When monoclinic BiCsGeS$_{4}$ (P2$_{1}$/c) is calculated with LAK, the unit cell dimension a is 6.795 Å, the lattice constant b is 7.133 Å, the c-axis length is 19.400 Å and the β is 112.69 °.